Computed values

ZnTaN2 in Pmma, no spin
functional: r2SCAN
calculated band gap: 0.00 eV